Calculated properties

With DD-r²SCAN, we obtain for Bi on In's site in zinc-blende InP in F-43m (in its lowest form at each charge) a transition level ε(2+/+) measured from the VBM of 0.24 eV, a dε(+2/+1)/dP, referenced to the VBM of 7 meV/GPa and a ∂(E_CBM − ε(+2/+1))/∂P of 81 meV/GPa.

Calculations on an additional phosphorus atom in the amorphous Zr41Si11N48 matrix (starting positions at the largest voids, after relaxation, mean over sites) with r2SCAN meta-GGA (remark: a learned potential made the glass) yield a QB(P) at the TS of the lowest-Ea hop of -1.24 e, a P Bader volume in the transition state for the lowest-barrier migration hop of 23.7 Å^3, a m_P at the transition state (TS) of the lowest-barrier hop of 0 μ_B and a NN distance of P (saddle point, lowest-barrier hop) of 2.27 angstrom.